Task: estimate the DFT-r2SCAN result for CsGaS2-mC16 (space group #15).
Answer: heat of formation -1.26 eV/atom

Task: estimate the MACE-MPA-0 (machine-learned potential) result for calcium diazenide (space group #139).
Answer: heat of formation -0.58 eV/atom

Q: What does DFT-PBE give for Na3BiO4 (space group P2/c)?
A: The heat of formation is -1.39 eV/atom.
Experiment gives it a formation enthalpy of -291 kcal/mol (298 K).

Task: estimate the DFT-PBEsol result for tetragonal zirconia.
Answer: heat of formation -3.53 eV/atom
Experimentally, ZrO2 (baddeleyite, P21/c) has a formation enthalpy of -1097.5 kJ/mol (298.15 K).

Q: What does DFT-PBEsol give for C5Ge2Si5 (space group #8)?
A: The heat of formation is 0.55 eV/atom.

Task: estimate the r²SCAN+rVV10 result for AsBiSb2Se3Te3 (space group #6) (remark: doubtful: it includes the strain energy of another functional's geometry).
Answer: heat of formation -0.20 eV/atom

Q: What does DFT-PBE give for GaLi2Rh (space group #216) (remark: doubtful: it includes the strain energy of another functional's geometry)?
A: The heat of formation is -0.46 eV/atom.

Q: What does SCAN give for O9Pb3Sn2Zr (space group #38) (remark: doubtful: it includes the strain energy of another functional's geometry)?
A: The heat of formation is -2.02 eV/atom.

Q: What does DFT-PBE give for Mg3Sc (space group Pm-3m)?
A: The heat of formation is -0.03 eV/atom.

Q: What does DFT-PBEsol give for Co9MoTa2 (space group #166)?
A: The heat of formation is -0.22 eV/atom.

Q: What does DFT-PBE give for Ba5BiGaO2Sr (space group #25)?
A: The heat of formation is -1.35 eV/atom.

Q: What does DFT-r2SCAN give for O4SnZr (space group #51)?
A: The heat of formation is -2.55 eV/atom.

Task: estimate the MACE-MPA-0 (machine-learned potential) result for ordered In0.8Al0.2P0.6As0.4 (space group #8).
Answer: heat of formation -0.30 eV/atom

Task: estimate the DFT-r2SCAN result for a freestanding sheet of CdGeSe3 (space group #160) (1L) (remark: doubtful: it includes the strain energy of another functional's geometry).
Answer: heat of formation -0.19 eV/atom

Task: estimate the PET-OMat-S (machine-learned potential) result for α-germanium nitride.
Answer: heat of formation -0.11 eV/atom
In the lab, Ge3N4 (phase not stated) shows a formation enthalpy of -0.0935 eV/atom (298 K).

Task: estimate the LAK result for Au3Cu2Pd2Si3 (space group #10) (remark: doubtful: it includes the strain energy of another functional's geometry).
Answer: heat of formation 0.00 eV/atom

Task: estimate the PW91 result for ordered Sc0.5Ga0.5N (space group #59) (remark: doubtful: it includes the strain energy of another functional's geometry).
Answer: heat of formation -0.97 eV/atom

Q: What does PET-OMAD-S (machine-learned potential) give for ordered Ga0.2Al0.8P0.2As0.8 (space group #160)?
A: The heat of formation is -0.43 eV/atom.

Q: What does DFT-r2SCAN give for ordered Sn0.25Si0.75 (space group #156) (remark: doubtful: it includes the strain energy of another functional's geometry)?
A: The heat of formation is 0.17 eV/atom.

Task: estimate the PET-MAD-S 1.6 (machine-learned potential) result for a freestanding sheet of S4TaZr (space group #10) (1L) (remark: doubtful: it includes the strain energy of another functional's geometry).
Answer: heat of formation -1.47 eV/atom

Q: What does PET-OMat-S (machine-learned potential) give for AlCNW (space group #156)?
A: The heat of formation is -0.26 eV/atom.

Q: What does DFT-r2SCAN give for C7GeSi8 (space group #6) (remark: doubtful: it includes the strain energy of another functional's geometry)?
A: The heat of formation is 0.40 eV/atom.

Task: estimate the SevenNet-0 (machine-learned potential) result for Bi2ScAlO6 (space group I4/m).
Answer: heat of formation -2.19 eV/atom

Q: What does optB86b-vdW give for SeTeZr (space group #156) (remark: doubtful: it includes the strain energy of another functional's geometry)?
A: The heat of formation is -1.13 eV/atom.